compound & space group & theory & result \\
\hline
Ba8Pt8MoTe7O48 & P312 & r2SCANh & calculated band gap with SOC 2.62 eV; density 6.64 g/cm3; formation energy with respect to competing phases 19 meV/atom \\
Sr8CaCu7F32 & Immm & r2SCAN+U & calculated band gap with SOC 3.32 eV \\
Sr2ZrSn(BO3)4 & R-3 & HSE06 & calculated band gap with SOC 5.83 eV; density 4.26 g/cm3; formation energy with respect to competing phases 1 meV/atom \\
tetragonal Zn$_{2}$CdMg$_{28}$SrO$_{32}$ & I4/mmm, tetragonal & r2SCANh & calculated band gap with SOC 4.72 eV; density 4.08 g/cm3; formation energy with respect to competing phases 69 meV/atom \\